Computed values

InScLu<sub>2</sub>N<sub>4</sub> (space group #119) by DFT-r2SCAN -> hole effective mass (harmonic mean over directions) 0.383 m_e
Al<sub>2</sub>B<sub>3</sub>N<sub>3</sub>P<sub>2</sub> (space group #8) by DFT-PBE -> hole effective mass (harmonic mean over directions) 0.439 m_e
AlInSc<sub>2</sub>N<sub>4</sub> (space group #47), biaxially strained by -0.75% in the (001) plane by DFT-PBE -> hole effective mass (harmonic mean over directions) 0.322 m_e, energy relative to the unstrained structure 1.804 meV/atom, mean biaxial stress (tension positive) -3.320 GPa
LuGaO3 (space group P63/mmc), +1.5% shear strain between [0001] and [11-20] by DFT-PBE -> hole effective mass (harmonic mean over directions) 1.180 m_e, energy relative to the unstrained structure 0.899 meV/atom, shear stress 1.551 GPa
Zn<sub>2</sub>Cd<sub>3</sub>BeS<sub>6</sub> (space group #156) by DFT (LDA) -> hole effective mass (harmonic mean over directions) 0.402 m_e
ZnHgSeTe (space group #156) by mBJ -> hole effective mass (harmonic mean over directions) 0.232 m_e
ScGaIn<sub>2</sub>N<sub>4</sub> (space group #6) by DFT-PBEsol -> hole effective mass (harmonic mean over directions) 0.395 m_e
ZrBr4 (space group P2/c), +1.5% biaxial strain in the (001) plane by rev-vdW-DF2 (remark: doubtful) -> hole effective mass (harmonic mean over directions) 1.151 m_e